Computed values

InNSc2(0 0 1) (Cmcm), 4.5 Å thin film
functional: PBEsol
specific surface energy: 1.18 J/m2